DFT results

compound  space group  functional  lowest principal value of ρe-ph at 300 K from the r2SCAN functional [uOhm cm]  ratio of the largest to the smallest principal resistivity calculated with r2SCAN  ρph(77 K) from Ziman's formula with r2SCAN [uOhm cm]  r2SCAN phonon-limited TCR at 300 K [% per K]  τ_Drude (300 K, r2SCAN) [fs]  unscreened plasma frequency ωp from the r²SCAN functional [eV]
tetragonal MgZrGa2  P4/mmm, tetragonal  r2SCAN  8.31  1.19  1.33  0.367  17.4  5.51